[r2SCAN meta-GGA] BiPd5Mg (space group P4/mmm): Pd 4d contribution to N(EF) in states per eV per Pd atom = 0.31, Bi 6s contribution to N(EF) in states per eV per Bi atom = 0.040, Bi 6p contribution to N(EF) in states per eV per Bi atom = 0.37
[r2SCAN meta-GGA] Ca2Au3Ga4Al (space group P-4m2): Ca 3d contribution to N(EF) in states per eV per Ca atom = 0.35, Au 5d contribution to N(EF) in states per eV per Au atom = 0.11, Ga 4s contribution to N(EF) in states per eV per Ga atom = 0.046, Ga 4p contribution to N(EF) in states per eV per Ga atom = 0.50, Al 3p contribution to N(EF) in states per eV per Al atom = 0.25
[r2SCAN meta-GGA] Au5IrMg6 (space group Cmmm): Ir 5d contribution to N(EF) in states per eV per Ir atom = 0.63, Au 5d contribution to N(EF) in states per eV per Au atom = 0.057
[r2SCAN meta-GGA] Sc5CSe4 (space group I4/mmm): Sc 3d contribution to N(EF) in states per eV per Sc atom = 0.68, C 2p contribution to N(EF) in states per eV per C atom = 0.058, Se 4p contribution to N(EF) in states per eV per Se atom = 0.052